Computed values

Compound & Case & Theory & Remark & Result \\
\hline
F interstitial at the Sc$_{3}$Si$_{5}$(11-20)/Si(001) interface & 1.12×10¹⁴ per cm² & HSE06 & another sort of site lies lower; an idealized interface; the same calculation in r2SCAN failed its lab check & energy relative to the main interface site (as an interstitial, in the interior of Si) 2.34 eV; energy relative to the main interface site (as an interstitial, in the interface) -0.04 eV; energy relative to the main interface site (in place of Si, in the interface) -0.15 eV; energy relative to the main interface site (as an interstitial, in the interior of Sc3Si5) 0.77 eV \\
fluorine in an interstitial site at the interface of a NiSi$_{2}$(111) film on Si(111) with type-B orientation & 1.95×10¹⁴ per cm² & r2SCAN & another sort of site lies lower; an idealized interface; this method failed its lab check & energy relative to the main interface site (as an interstitial, in the interior of Si) 0.76 eV; energy relative to the main interface site (as an interstitial, in the interface) 0.00 eV; energy relative to the main interface site (in place of Si, in the interior of NiSi2) 1.19 eV; energy relative to the main interface site (as an interstitial, in the interior of NiSi2) 2.14 eV \\